Simulation summary

compound & system & method & remark & ruthenium 3d5/2 electron binding energy below the Fermi level after calibration against a single experimental peak [eV] & Ru 3d5/2 core-level shift with respect to the substrate line [eV] & Ru 3d5/2 initial-state shift vs. the substrate line [eV] & final-state relaxation term in BE(Ru 3d5/2) − BE(substrate Ru 3d5/2) [eV] \\
\hline
(0001) face of ruthenium with 25% of its hcp hollows filled by oxygen in a 2×2 superstructure & surface Ru atom (bonded to 9 Ru, and to C of the adsorbate; 1.2 Å below the adsorbate-free surface's top heavy atom) beside intact adsorbed HfCp2Me2, coverage 0.99 per nm² & r2SCAN ΔSCF on r2SCAN+rVV10 geometries & its lab check passed, but had no case like this; at best metastable, as a reacted form is lower & 279.68 & -0.32 & -0.32 & 0.00 \\